Computed values

- Pd2In3 [P-3m1], Pb substituting for In (6-fold site), 1 in 18: DFT-HSE06 substitution energy 0.86 eV
- Au3Al3Se5S [Cm, #8]: DFT-HSE06 bulk modulus K 70 GPa
- Mg6AuBi2 [P-62m]: DFT-PBEsol density of states within about 0.4 eV of the Fermi energy 0.269 states/eV per atom
- InBi (indium monobismuthide) [I4/m, #87], H_{i}× center, supercell of 24 atoms, under indium-rich conditions: DFT-r2SCAN energy of formation 0.57 eV
- Ca3Ir4Ge4 [I-43m, #217], Ge_{Ir}× center, 33-site supercell: optB88-vdW density of states within about 0.4 eV of the Fermi energy 0.291 states/eV per atom
- Y3Ga2SnGe [Cm]: BEEF-vdW density of states within about 0.4 eV of the Fermi energy 0.583 states/eV per atom
- MgZn6Se5Te2 [R3m, #160], Fe_{Zn} center (site 2 of 6), substituted fraction x = 1/18: DFT-r2SCAN net spin magnetic moment per cell 4 μ_B, largest local magnetic moment (spin contribution) 3.373 μ_B
- CaTlI3 [P21/m], sheet, 3 layers: DFT-HSE06 theoretical band gap E_g 3.99 eV
- HfZrMoZn [P4mm, #99]: DFT-PBEsol (remark: without LO-TO splitting) highest-frequency Γ mode without LO–TO splitting 216 cm⁻¹
- Zr5NbB4C [C2/m]: MACE-MPA-0 (machine-learned potential) Voigt–Reuss–Hill shear modulus 93.76 GPa, E_VRH 236.0 GPa, highest Γ-point phonon frequency of the simulation cell 492.2 cm⁻¹, mixing energy relative to Zr5NbC5 and Zr5NbB5 in the C2/m structure 10.83 meV atom⁻¹, ν_H 0.258, polycrystalline longitudinal sound velocity 6.904 km/s
- ZnAl2O4 spinel [Fd-3m], Bi substituting for Al, 1 in 8: DFT-PBEsol theoretical largest E_g near the Fermi energy 1.984 eV, theoretical occupied-unoccupied gap 1.984 eV
- Nb2Pd9In [P4/mmm, #123], Zn_{Pd} center (site 4 of 4), substituted fraction x = 1/18: OFR2 (remark: doubtful: it includes the strain energy of another functional's geometry) substitution energy 0.85 eV